Formula; Symmetry; System; Functional; Remark; Result
Mo2VSnS8; P3m1; -; r2SCAN+rVV10; -; "DOS within ~0.4 eV of EF 0.137 states/eV per atom; DOS spin polarization near EF -7.64 %; largest local spin magnetic moment μ_spin 1.073 μB"
cubic Laves phase NbCr2; -; -; PBEsol; -; DOS within ~0.4 eV of EF 1.127 states/eV per atom
TaSn2S3Se3; Cm; -; HSE06+D3(BJ); doubtful: the average over energy may be far from the value at the Fermi level itself, and can even change the other way; DOS within ~0.4 eV of EF 0.131 states/eV per atom
Sc3Hf9Al23Ga; Cm; -; HSE06; -; DOS within ~0.4 eV of EF 0.275 states/eV per atom
La2In; Pnma; -; HSE06; -; DOS within ~0.4 eV of EF 0.884 states/eV per atom
Sn3Si4C3; P1; neutral C vacancy (site 3 of 3), 30-site supercell; r2SCAN+SOC; -; DOS within ~0.4 eV of EF 0.182 states/eV per atom
HfZrBi; I4mm; neutral Zr vacancy, 27-atom cell; HSE06; -; DOS within ~0.4 eV of EF 0.485 states/eV per atom
theta-tantalum nitride; -; Ta-site Cr, 1 out of 18; r2SCAN+rVV10; doubtful: the cell isn't fully relaxed; DOS within ~0.4 eV of EF 0.140 states/eV per atom
Mg2Pt5Sb; Pbam; neutral Sb vacancy, 32-site supercell; MS-B86bl; -; DOS within ~0.4 eV of EF 0.326 states/eV per atom
Ti2NbSn; P4/mmm; Ti-site Ta, 1 out of 16; rVV10; -; DOS within ~0.4 eV of EF 0.859 states/eV per atom
SrPt3Ga2; P6/mmm; -; r2SCAN; doubtful; DOS within ~0.4 eV of EF 0.222 states/eV per atom
Sr3Cu2Ge3; Cmcm; neutral Ge interstitial, 32-atom cell; HSE06; -; DOS within ~0.4 eV of EF 0.395 states/eV per atom